With r2SCAN+U, we obtain for LiBaPuBr6 [P-31c] a band center ε_4p − E_VBM of occupied Br states of -1.97 eV.
With r2SCAN+rVV10, we obtain for ScAgBaSe3 [Cmcm] a band center ε_4p − E_VBM of occupied Se states of -2.56 eV.